First-principles data

S substituting for Cl in CsMgTlCl6 (P312) (1 in 18) was studied in DFT (r2SCAN), where its substitutional energy equals 2.60 eV.
A sheet of ScSeCl (Pmmn) (2 layers) was studied in HISS, where its ionization potential equals 6.95 eV.
The (10$\bar{1}$1) facet of rhombohedral RhCo$_{4}$ (R$\bar{3}$m, No. 166) (6.6 Å film) was studied in DFT-PBEsol, where its mean density of states in a window of roughly ±0.2 eV centred on E$_{F}$ equals 1.291 states/eV per atom, its spin polarisation near the Fermi level equals -50.25 % and its largest local magnetic moment (spin contribution) equals 1.931 μ_B.
Within PET-OMat-S (machine-learned potential), tetragonal CoNiCu (P4/nmm, No. 129) is found to have a cell volume per atom of 11.1 Å^3/atom.